- Zn2PdLaCa in Imm2, biaxially strained by +2.4% in the (100) plane, cell otherwise fixed: HSE06 theoretical band gap 0.0 eV